Computed values

Compound, Symmetry, Case, Method, Remark, Result
alpha-quartz SiO2, -, boron on the silicon site (BSi), r2SCAN with HSE06 band edges + a polaron self-interaction correction, such peaks were too low in GaN; this method missed its lab check on levels, emission peak if radiative (electron capture at charge 0) 2.25 eV
monoclinic Ga2O3, -, "chlorine–lithium complex (ClO–LiGa), charge 0, spin 1/2, on the Ga site with 4 O at a mean 1.84 Å and the O site with 3 Ga at a mean 1.91 Å, about C1 symmetry, nucleus: Li with 3 O at 1.78 to 1.88 Å and 1 Cl at 2.27 Å, part of the defect, 1.88 Å from the atom with the most spin", PBEsol on HSE06 geometries, "the sign means little, as η is near 1", quadrupole coupling eQVzz/h of ⁷Li -0.32 MHz
lone Au adatom on 3% biaxially compressed Pt(111), -, -, transition-state theory on r2SCAN+rVV10, "not checked against measurements; the adatom is partly embedded, or the surface buckles under it; probably depends on the cell's size; the program warned about an electronic state; the prefactor is assumed, and may be tenfold off; only a scale, as the barrier is under 3 kT", rate per path of hopping in the easiest direction (400 °C) 1.1e+12 s⁻¹
"Ge(111), with one H on each top Ge atom", -, "etch step (*Ge)SiH2F + HF(g) → *GeH + SiH2F2(g) (HF breaking the last Si-Ge back bond), 1.25 nm² cell", r2SCAN+rVV10, this method missed its lab check on barriers, activation barrier (from the adsorbed state) 1.32 eV; transition-state energy (relative to the separated reactants) 1.00 eV; reverse barrier (from the adsorbed products) 2.29 eV
Ga on As's site near the interface of Al2O3 on cation-terminated In0.5Ga0.5As(001), -, "7.9 Å into the In0.5Ga0.5As from interface 2, the lower cation-terminated (001) face of In0.5Ga0.5As against Al2O3, at a site bonded to 2 Ga + 2 In", TASK, one site in one model; the same calculation in HSE06 missed its lab check, transition level above valence band of In0.5Ga0.5As (0/-1) 0.31 eV; transition level above valence band of In0.5Ga0.5As (-1/-2) 0.73 eV
theta-Al2O3, C2/m, "interstitial bromine (Br_i) diffusion, path: the lowest for long-range travel along one line, charge +1", DFT (PBEsol), not checked against measurements, migration barrier 0.30 eV; migration volume (positive if pressure raises the barrier) 2.3 Å³; slope of the migration barrier with tensile biaxial strain in the (001) plane -176 meV/%; slope of the migration barrier with tensile strain under uniaxial stress along [100] -55 meV/%
"indium zinc oxide (amorphous, 1 In per 2 Zn)", -, "O atom (bonded to 1 In and 3 Zn; 2.72 Å from the defect) at an O vacancy holding one H (charge -1; as H on metal; the missing O was bonded to 3 In and 2 Zn; nearest metals In at 1.8 Å, Zn at 2.1 Å, In at 2.3 Å, In at 2.8 Å and Zn at 2.9 Å)", HSE06 on r2SCAN geometries, "such values missed their lab check; a learned potential made the glass; it may ionize in a larger cell; metals trap two of the electrons, and in HSE06 such forms are almost never as stable as charge +1; the sign means little, as η is near 1", quadrupole coupling C_Q of ¹⁷O -1.57 MHz
amorphous 1:3:6 indium-gallium-zinc oxide, -, "Zn atom (bonded to 5 O; to 4 O without the defect; 2.87 Å from the defect) at interstitial H (charge -1; as a hydroxyl; nearest metals Ga at 2.5 Å, Zn at 2.7 Å, Ga at 2.8 Å, Zn at 2.9 Å and In at 2.9 Å)", DFT (r2SCAN), "not checked against measurements; a learned potential made the glass; metals trap two of the electrons, and in HSE06 such forms are almost never as stable as charge +1; includes a lasting rearrangement of the glass; without the cell's charged background, about 0.2 eV higher per unit of positive charge; with the core hole its sign may differ", initial-state Zn 1s binding-energy shift (relative to its element's mean in the defect-free film) -0.36 eV; initial-state Zn 1s binding-energy shift (relative to the same atom without the defect) -0.13 eV
the reaction CH3CH2I* → C2H5* + I* on Rh(111) precovered with 1.3 hfac per nm², -, "1.57 nm² cell, hfac: hexafluoroacetylacetonate", harmonic transition-state theory on optB88-vdW//rev-vdW-DF2, the same calculation in rev-vdW-DF2 missed its lab check on clean surfaces' barriers; further bonds break past the saddle, "log10 of the forward rate constant in s⁻¹ (200 °C) 10.5; log10 of the forward rate constant in s⁻¹ (300 °C) 10.9; log10 of the forward rate constant in s⁻¹ (400 °C) 11.2; log10 of the backward rate constant in s⁻¹ (300 °C, per site at unit coverages) 0.3"
amorphous 2:3:1 indium-gallium-zinc oxide, -, "O atom (bonded to 3 Ga; 2.59 Å from the defect) at an O vacancy (charge +2; the missing O was bonded to 2 Ga and 1 Zn; nearest metals Ga at 1.7 Å, Ga at 2.3 Å, Zn at 2.5 Å, Ga at 3.4 Å and Zn at 3.7 Å)", HSE06 on r2SCAN geometries, such values missed their lab check; a learned potential made the glass; includes a lasting rearrangement of the glass, quadrupole coupling C_Q of ¹⁷O 6.14 MHz
am-HfO2 with a surface OH concentration of 6.7 per nm², -, "Cl atom (bonded to Sn; accepting an H bond from O; one of 3 alike) of intact adsorbed SnCl4, adsorbed at an areal density of 0.84/nm²", PBEsol ΔSCF on r2SCAN+rVV10 geometries, "its lab check passed, but had no case like this; one small patch, and a learned potential made the glass", "core-level Cl 2p3/2 binding energy (from the vacuum level of the adsorbate-free surface, calibrated to one measured line) 203.15 eV"
"monoclinic Ga2O3 (β phase, C2/m) with a substitutional Y density of 6.3×10²⁰/cm³ (1.67% of the Ga lattice sites)", -, "ordered array of neutral impurities, 6 nearest-neighbor O, pure host's r2SCAN lattice, spin-orbit coupling neglected", TASK on r2SCAN geometries, not checked against measurements, number of free carriers per dopant in the host's bands 0.00